{"compound": "the aqueous oxidation of the Ge-Si bond of GeH2-Si on an edge of a ten-atom cage cut from silicon and capped with H, as on a (100) face, with Si elsewhere (a cluster model of SiGe) by H2O2", "system": "3 further explicit waters, etchant at 1 mol/L, an alternative to the lowest path found, one-step oxidation", "method": "ωB97M-V/SMD//B3LYP-D4", "remark": "this method missed its lab check; ωB97M-V's barriers for Ge and SiGe are far above those from measured etch rates", "overall free-energy barrier ΔG‡ (25 °C, largest climb from the reactants or any earlier minimum) [kJ mol⁻¹]": 148.9}
{"compound": "ZrO2 with the monoclinic P21/c structure, Ho acceptors on 18.8% of the cation sublattice, O-site vacancies (4.69%) providing charge compensation", "system": "fully relaxed, single Zr26Ho6O61 SQS", "method": "r²SCAN", "remark": "not checked against measurements; 4f levels left out", "computed bandgap energy (counting any defect levels) [eV]": 4.06}
{"compound": "fluorinated monoclinic HfO2(-111), with 18.3 F per nm²", "system": "C atom (bonded to H, 2 C and Mg; C-C 1.39 to 1.49 Å, C-Mg 2.28 Å) of intact adsorbed MgCp2, coverage 0.76 per nm²", "method": "r2SCAN+rVV10", "remark": "the surface is metastable, as it has a lower form; partly dissociated, with a bond stretched by over 18%; a bond of the surface opens", "bonded C–H distance [Å]": 1.09, "z coordinate relative to the highest non-hydrogen atom of the slab without adsorbate [Å]": 1.6}
{"compound": "low-cristobalite SiO2(101) (single-silanol coverage: 4.9 nm⁻²)", "system": "band of the O-H stretch of hydrogen-bonded OH bonded to Hf and Si (one mode per cell) at the reacting site before the step O-HfCl3* + H → O-HfCl2* + HCl (earlier: HfCl4 binds at O-H and loses Cl as HCl), 1.6 nm² surface cell", "method": "rev-vdW-DF2", "remark": "not checked against measurements", "IR band intensity per simulation cell (electric field along the surface normal) [km/mol]": 0.7}
{"compound": "hydroxylated α-Al2O3(0001) surface bearing 15.3 bridging OH per nm²", "system": "reaction O-H* + O-Al(NMe2)2* → (O)2Al(NMe2)* + HNMe2 (later ligand exchange; following O-H* + Al(NMe2)3 → O-Al(NMe2)2* + HNMe2; the grafted Al is bonded to one O and one OH of the surface), cell area 1.37 nm²", "method": "r2SCAN+rVV10", "remark": "so low a frequency is only rough", "TS imaginary frequency (lower bound) [1/cm]": 88}
{"compound": "reaction Si3H8* → SiH3SiHSiH3* + H* on Si-terminated TaSi2(10-12) precovered with 7.9 CH3 per nm²", "system": "supercell area of 1.53 nm²", "method": "optB88-vdW//rev-vdW-DF2", "remark": "the same calculation in rev-vdW-DF2 missed its lab check on clean surfaces' barriers; the surface itself rearranges; the layer rearranges into a lower form than its reference; an adsorbed state may be short-lived; it may split as it lands; the layer has a lower arrangement that the search missed; the saddle has no imaginary mode on a rigid slab; counts from the reactant's rearranged layer; the top may be too high, as its layer is in a higher form than the reactant's; the saddle is mainly another motion than the bond's breaking; further bonds break past the saddle", "intrinsic activation energy of the surface step, from the adsorbed reactant [eV]": 1.87}
{"compound": "RhO(hfac)* → Rh(hfac)* + O* over Rh(100)", "system": "hfac: hexafluoroacetylacetonate", "method": "optB88-vdW//rev-vdW-DF2", "remark": "this method puts whole depositions too far uphill; a bond is so stretched that an adsorbate may be little more than its pieces", "energy of reaction with all species adsorbed separately [eV]": 0.15}
{"compound": "bare tetragonal W2N(001), of the β-Mo2N type", "system": "ordered monolayer of the thiol C8H18S (R-SH → RS* + ½ H2, R = octyl), grafting density 3.64 molecules/nm², 2 per simulation cell", "method": "optB88-vdW on rev-vdW-DF2 geometries", "remark": "not checked against measurements; the uncoated surface has a lower, rebuilt form", "reaction energy per molecule relative to the uncoated surface and gas-phase molecules (negative = favorable) [eV]": -3.04}